Computed values

Task: estimate the DFT (PBE) result for the (11-20) surface of NiAs-type IrSn [P63/mmc] (4.0 Å film).
Answer: work function 4.59 eV